Calculated properties

[r2SCAN meta-GGA] amorphous In-Zn-O with In:Zn = 1:3, O atom (bonded to 4 Zn; 3.41 Å from the defect) at an O vacancy (charge 0; the missing O was bonded to 1 In and 3 Zn; nearest metals Zn at 1.6 Å, Zn at 1.8 Å, Zn at 1.8 Å, In at 2.6 Å and Zn at 3.1 Å) (remark: such values missed their lab check; a learned potential made the glass): oxygen-17 quadrupolar coupling C_Q = -2.09 MHz, electric-field-gradient (EFG) asymmetry η = 0.41
[HSE06 on r²SCAN geometries] amorphous Ga-Zn-O with Ga:Zn = 1:1, H atom (neighbours Zn at 1.62 Å (which has 3 O), Zn at 1.70 Å (3 O); nearest O at 2.59 and 2.84 Å) at an O vacancy holding one H (charge 0; as H on metal; the missing O was bonded to 1 Ga and 2 Zn; nearest metals Zn at 1.6 Å, Ga at 1.9 Å, Zn at 1.9 Å, Ga at 3.3 Å and Ga at 3.4 Å) (remark: not checked against measurements; a learned potential made the glass; this form is never the stable one in HSE06): one-third of the trace of the ¹H hyperfine tensor = 156 MHz, smallest-magnitude principal value of the ¹H hyperfine tensor = 152 MHz, ¹H hyperfine coupling tensor principal component (intermediate in magnitude) = 153 MHz, ¹H HFCC (largest-magnitude principal component) = 163 MHz
[LAK with a full core hole on r²SCAN geometries] amorphous Ga-Zn-O with Ga:Zn = 5:1, O atom (of a hydroxyl; neighbours Ga at 1.86 Å (which has 5 O), Ga at 1.94 Å (5 O); H at 0.997 Å; 1.0 Å from the defect) at interstitial H (charge +1; as a hydroxyl; nearest metals Ga at 2.3 Å, Ga at 2.3 Å, Ga at 2.5 Å, Ga at 3.3 Å and Ga at 3.3 Å), 1 eV broadening, energy scale calibrated to ZnO's measured peak (remark: such values missed their lab check; a learned potential made the glass): E_onset (O K-edge, σ = 0.25 Mb) = 534.14 eV, intensity-weighted mean energy of the O K-edge absorption (528–548 eV) = 540.07 eV, oxygen K-edge absorption peak energy (1st of 4 peaks) = 536.3 eV, O K-edge absorption peak energy (2nd of 4 peaks) = 538.7 eV, O K-edge XANES peak position (peak 3 of 4) = 540.9 eV, position of the 4th of 4 absorption peaks at the O K edge = 546.2 eV
[r²SCAN+rVV10] Y/RuAl(110) (single adatom, bare surface) (remark: this method missed its lab check on barriers; the program warned about an electronic state; the slab's magnetism may be an artefact): hopping diffusion barrier E_hop along the lowest-barrier direction = 0.487 eV, hopping diffusion barrier along the second easiest direction = 0.777 eV
[r²SCAN+rVV10] Ir(111), with a quarter layer of O in fcc hollows (2×2), band of the bend of CH bonded to two C and Pt (the 5th highest in wavenumber of 6 such; one mode per cell) at the reacting site after the step Pt(MeCp)Me3 → C9H15Pt* + H* (Pt(MeCp)Me3 dissociates at a C-H bond of the ring's methyl), 1.0 nm² cell (remark: such values missed their lab check in r2SCAN+rVV10; the product may have lower forms): harmonic frequency = 923 cm-1
[r2SCAN meta-GGA] HfSiO4 (hafnium orthosilicate) (I4_1/amd, #141), defect pair of phosphorus at the silicon position and an oxygen vacancy, charge +1, atom: Hf with 7 O at 2.04 to 2.25 Å, 2.2 Å from the defect: ground-state Bader charge of Hf = 2.69 e, Δq_Bader(Hf) relative to the pristine bulk = -0.05 e
[ωB97M-V//r²SCAN+rVV10 with a CCSD(T) cluster correction] α-quartz SiO2(0001) with 9.7 geminal silanols per nm², etch step (*O)2Si(OH)2 + HF(g) + MeOH(g) → (*O)2SiF(OH) + CH3OH(g) + H2O(g) (HF replacing OH, with MeOH as the proton's relay), 1.44 nm² cell (remark: r2SCAN+rVV10 missed its lab check on barriers): activation energy from the initial state = 0.69 eV, energy of the TS referenced to the separated reactants = -0.26 eV, reverse activation energy from the adsorbed products = 0.65 eV, largest cumulative energy rise from any state to a later one on the reaction and desorption pathway = 0.94 eV
[r²SCAN+rVV10 on r²SCAN geometries] extra Sc atom in organosilicate glass (SiCOH) with one methyl group to each Si, charge +2, Fermi level at mid-gap, mean over cells' lowest sites (remark: not checked against measurements; the glass is a bond-switching model): E_sol (ref. bulk Sc) = 0.91 eV, solution energy relative to a free scandium atom = -3.28 eV
[r²SCAN+rVV10] AlN(10-10) with all Al on-top sites singly occupied by NH2 and all N on-top sites by H, band of the scissor of NH2 bonded to Al and Hf (one mode per cell) at the reacting site before the step N-H* + N-Hf(NH2)3* → (N)2Hf(NH2)2* + NH3 (earlier: HfCl4 binds at N-H and loses Cl as HCl, then NH3 replaces the grafted group's Cl with NH2, releasing HCl (three times)), 0.9 nm² cell: relative contribution of the named vibration to the band = 72 %
[r2SCAN meta-GGA] bixbyite scandium(III) oxide, gold at the scandium position, on the 24d site with 6 O neighbours at a mean 2.12 Å: gold Bader net charge at a total defect charge of +2 = 1.65 e, gold Bader net charge at a total defect charge of 0 = 1.18 e, gold Bader net charge at a total defect charge of -2 = 0.38 e
[DFT (PBEsol)] hydroxylated α-Al2O3(0001), with 15.3 bridging OH per nm², band of the O-H stretch of hydrogen-bonded OH bonded to three Al (one mode per cell) at the reacting site after the step O-SiMe3* + AlMe3 → O-AlMe2* + SiMe4 (earlier: SiMe3(NMe2) binds at O-H and loses NMe2 as HNMe2), 1.4 nm² cell (remark: not checked against measurements; the product may have lower forms; rough, from few k-points): infrared intensity per cell, sum of the two in-plane polarizations = 1400 km/mol
[ωB97M-V//r²SCAN+rVV10] GaAs (111)B (clean, 2x2 reconstruction), reaction Ga(C2H5)3(g) → Ga(C2H5)2* + C2H5* (dissociative adsorption) at two atoms of one trimer (bare As and bare As), 1.66 nm² cell (remark: not checked against measurements; other bonds change too): product energy referenced to the separated reactants = -0.22 eV
[r²SCAN+rVV10] a 4-atom Nb cluster on monolayer 1T-HfS2, lowest heaped or upright form: shortest Nb-Nb distance in the cluster = 2.62 Å, distance to the nearest surface S atom = 2.38 Å, overall charge state of the cluster from Bader charge analysis = 2.47 e, net Hirshfeld spin moment of the cluster = 1.2 μB, binding energy of the cluster to the surface, relative to the free cluster in the same frozen geometry (positive if bound) = 9.15 eV
[harmonic transition-state theory on r²SCAN+rVV10//rev-vdW-DF2] cleavage of chlorine from surface-bound SiCl2I, with SiClI and Cl both staying adsorbed, on Mo5Si3(110) terminated by silicon (remark: the same calculation in rev-vdW-DF2 missed its lab check on barriers; further bonds break past the saddle): log10 k_fwd (s⁻¹) at 200 °C = 11.0, log10 k_fwd (s⁻¹) at 300 °C = 11.3, log10 k_fwd (s⁻¹) at 400 °C = 11.5, base-10 logarithm of the per-site reverse rate constant in s⁻¹ at 300 °C and unit coverages = 1.8
[r²SCAN+rVV10] hydroxylated β-Ga2O3(010) with a terminal-OH coverage of 5.8 per nm² and a bridging-OH coverage of 5.8 per nm², reaction O-H* + Ti(NMe2)4 → O-Ti(NMe2)3* + HNMe2 (first ligand exchange), 1.37 nm² cell: q_Bader of the reacting H atom at the TS = 0.58 e, q_Bader of the reacting Ti atom at the TS = 2.09 e, q_Bader of the reacting N atom at the TS = -1.21 e
[r²SCAN+rVV10] bare (110)-oriented Mo, loss peak (mostly the B-F stretch of F bonded to B) in the infrared difference spectrum (after less before, reacting groups only, field normal to the surface, 20 cm-1 line width) of the step F* + BF2* → BF3 (earlier: BF3 dissociates at its bond to F), 1.1 nm² cell (remark: such values missed their lab check in r2SCAN+rVV10; the product may have lower forms): harmonic frequency = 1210 cm-1
[HSE06 hybrid DFT] ordered In0.125Al0.875N (Cm, #8), boron at the indium position, an ordered alloy (remark: the host's gap may be too narrow): donor level (0/1+) above Ev = 0.60 eV, donor level (0/1+) below Ec = 3.94 eV
[r2SCAN meta-GGA] amorphous multicomponent oxide with In, Ga and Zn cations in a mole ratio of 3:1:2, 18 O atoms (those within 4 Å of the defect) at an O vacancy holding two H (charge 0; as two H on metals; the missing O was bonded to 4 In; nearest metals In at 2.1 Å, In at 2.2 Å, In at 2.5 Å, In at 2.5 Å and Ga at 3.6 Å) (remark: not checked against measurements; a learned potential made the glass): average initial-state O 1s core-level binding energy shift relative to the same atoms in the defect-free structure = 0.16 eV
[HSE06 hybrid DFT] cubic Y2O3 (Ia-3), Al on Y's site next to Hf on Y's site, charge 0, spin 1/2, on the Y site with 6 O at a mean 2.28 Å and the Y site with 6 O at a mean 2.28 Å, about C1 symmetry, nucleus: O with 4 Y at 2.23 to 2.31 Å, 4.09 Å from the atom with the most spin: smallest-magnitude principal value of the ¹⁷O hyperfine tensor = -16.9 MHz, ¹⁷O principal hyperfine coupling constant (middle by magnitude) = -17.6 MHz, ¹⁷O principal hyperfine coupling constant (largest in magnitude) = -29.7 MHz, core-polarisation term of the isotropic ¹⁷O HFCC = 2.63 MHz
[DFT (PBEsol)] perovskite BaZrO3 with 2 substitutional Ga_Zr and 1 V_O in 8 formula units, lowest arrangement found, stress-free, space group Amm2, pseudocubic axes a ≤ b ≤ c (remark: not checked against measurements): lattice parameter a = 4.114 Å, lattice parameter b = 4.114 Å, c = 4.171 Å, cell volume per formula unit = 70.61 Å³, mean interoctahedral B–X–B bond angle = 170.3 deg, maximum absolute deviation of the lattice angles α, β, γ from 90° = 0.1 deg
[B3LYP-D4/C-PCM] earliest intermediate in the cleavage of the Si-Ge bond joining Si(GeH3)2(OH) to GeH3 (a SiGe cluster model) by aqueous HF with H3O⁺, 3 further explicit waters, etchant at 1 mol/L, its parts already together, associative path; at this point: adduct: length of the Si–Ge bond to the leaving group = 2.395 Å, silicon–fluorine distance in the new bond = 1.795 Å, entering group–reaction centre–leaving group bond angle = 94 deg
[rev-vdW-DF2] subsurface interstitial Si under the Ru(10-11) surface, 1.5 Si atoms/nm², most stable site 2.15 to 4.3 Å deep (remark: metastable, as a structure with a displaced host atom lies over 1 eV lower): lowest of the three vibrational frequencies of Si (host atoms fixed) = 273 cm-1, Si vibrational frequency (second highest of three modes, frozen lattice) = 464 cm-1, highest of three vibrational eigenfrequencies with only the Si atom free to move = 476 cm-1
[RPBE on rescaled r²SCAN geometries] TiSi2 (titanium disilicide) (Fddd, #70), free-standing 0.87 nm thick (111) film, with a the shortest axis and c the longest, 14 atomic layers, both faces Si-terminated and cut 0.28 Å above the next Si layer, with 4.4 Cl atoms/nm² adsorbed in an ordered layer on the top face (remark: not checked against measurements; for the clean film: partly reconstructed from the ideal cut): adsorption energy per Cl atom relative to ½ Cl2 (negative = bound, no ZPE) = -1.71 eV
[ωB97X-D3(BJ)] the gas-phase silylation MoOCl3 + SiH2Cl2 → MoO(SiHCl2)Cl2 + HCl: length of the first reactant's molybdenum–chlorine bond undergoing reaction = 2.24 Å, Mayer's bond order for the reacting molybdenum-chlorine bond in the first-listed reactant = 1.09, Mo partial charge in the first reactant (Hirshfeld scheme) = 0.76 e, separation between the H and Si atoms of the second reactant's reacting bond = 1.47 Å, MBO of the reacting H–Si bond in reactant 2 = 0.94
[optB88-vdW on rev-vdW-DF2 geometries] bare θ-TaN(0001), ending in Ta, ordered monolayer of the thiol C4H10S (R-SH → RS* + ½ H2, R = butyl), 4.48 molecules per nm², 1 per cell (remark: not checked against measurements; the uncoated surface has a lower, rebuilt form): grafting energy per molecule from the vapour onto the ungrafted surface (favourable when negative) = -3.26 eV
[rev-vdW-DF2] bare hexagonal La2O3(0001), ordered monolayer of the thiol C12H26S (R-SH → RS* + H*, R = dodecyl, H* on a surface anion) (remark: not checked against measurements; a small difference, which magnifies errors; at one density or more, includes a rearrangement of the surface): incremental reaction energy per added molecule (2.99 → 3.74 nm⁻², negative if exothermic) = -3.5 eV, incremental reaction energy per added molecule (3.74 → 4.99 nm⁻², negative if exothermic) = 0.4 eV
[PBEsol ΔSCF on HSE06 geometries] SiO2/strained-Si0.75Ge0.25(001) (in-plane lattice constant of Si), Si atom (bonded to 3 Si at 2.32 to 2.36 Å and 1 Ge at 2.39 Å; 3.9 Å from the defect's centre; 6.3 Å into the Si0.75Ge0.25 from the interface) at a Ge vacancy (charge -1; spin moment 1 μB; 6.3 Å into the Si0.75Ge0.25 from the interface) in a stack (remark: atoms' shifts narrowly missed their lab check; one small model of the interface; the alloy is an ordered stand-in; the frozen core made Si's shifts 12% too large in test molecules): initial-state contribution to the Si 2p core-level shift relative to the same atom without the defect = -0.48 eV, final-state (screening) contribution to the Si 2p binding energy shift relative to the same atom in the defect-free structure = -0.03 eV
[DFT (PBEsol)] amorphous InGaZnO4 surface carrying 6.9 × 10¹⁴ OH/cm², band of the bend of OH bonded to In and Zr (the lower in wavenumber of 2 such; one mode per cell) at the reacting site before the step O-ZrCl3* + H2O → O-ZrCl2(OH)* + HCl (earlier: ZrCl4 binds at O-H and loses Cl as HCl), 1.2 nm² cell (remark: such values missed their lab check in r2SCAN+rVV10; one small patch, and a learned potential made the glass; other bonds also changed, which the equation doesn't show): harmonic frequency = 1096 cm-1
[DD-RSH-CAM] ζ-niobia, arsenic at the niobium position: nearest-neighbour As–O distance, charge state +2 = 1.65 Å, off-center displacement of As (charge state +2) = 0.85 Å
[r²SCAN+rVV10//rev-vdW-DF2] the reaction Al(C2H5)2(dmap)* → Al(C2H5)2* + dmap* on Al/Cu-terminated θ-CuAl2(101), dmap: 1-dimethylamino-2-propoxide (remark: this method puts whole depositions too far uphill): ΔE_rxn (species adsorbed separately) = 0.23 eV
[HSE06 on r²SCAN geometries] amorphous Ga-Zn oxide (Ga:Zn = 1:2), Ga atom (bonded to 4 O; 3.99 Å from the defect) at an O vacancy holding two H (charge +2; as one H on metal and a hydroxyl; the missing O was bonded to 2 Ga and 1 Zn; nearest metals Ga at 1.9 Å, Ga at 1.9 Å, Ga at 2.9 Å, Zn at 3.0 Å and Zn at 3.3 Å) (remark: such values missed their lab check; a learned potential made the glass): ⁷¹Ga QCC (C_Q) = -17.1 MHz
[r²SCAN+rVV10] a shorted capacitor of polar (Pca21) Hf0.5Zr0.5O2 (001) between Mo(110) electrodes, 8 cation planes thick, ordered alloy, bcc Mo strained to fit the film, abrupt single-domain model, polarization counted from cubic fluorite, with 1/2 O removed and 1/2 F added for each outermost cation at its top interface (remark: not checked against measurements; such voltages were far off in lab checks, mostly with the wrong sign): built-in voltage (ΦBn,top − ΦBn,bottom)/q at D = 0 = 0.02 V